DFT results

* (311) fcc Ag surface, slab thickness = 4.9 Å: HISS (remark: doubtful: it includes the strain energy of another functional's geometry) surface energy γ 0.94 J/m² [lab value: Ag (Fm-3m): mean surface energy 1.14 J/m² (crystal-vapour)]
* (010) monoclinic Ga2AgSc2 surface (C2/m, monoclinic), slab thickness = 4.2 Å: r2SCAN+SOC vacuum work function 3.90 eV
* YRhZn4 (F-43m), Hf substituting for Y, 1 in 4: DFT-r2SCAN ΔE_sub 1.03 eV
* (10-10) hexagonal Zn2AgY3Mg3 surface (P-62m, hexagonal), slab thickness = 6.5 Å: DFT-r2SCAN surface energy γ 1.30 J/m²